Calculated properties

| formula | system | functional | remark | principal component of A(¹⁷⁷Hf) with the smallest absolute value [MHz] | ¹⁷⁷Hf HFC principal value A_ii (second largest in magnitude) [MHz] | principal component of A(¹⁷⁷Hf) with the largest absolute value [MHz] |
|---|---|---|---|---|---|---|
| baddeleyite-type HfO₂ | F-H pair (Fᵢ–Hᵢ), charge -1, spin 1/2, about C1 symmetry, nucleus: Hf with 7 O at 2.05 to 2.22 Å, 3.39 Å from the atom with the most spin | HSE06 hybrid DFT | hardly checked against measurements for such a metal; this charge is never the stable one; the orbital term is left out, and may be large; the isotropic part lacks core polarization | 17.2 | 19.5 | 19.7 |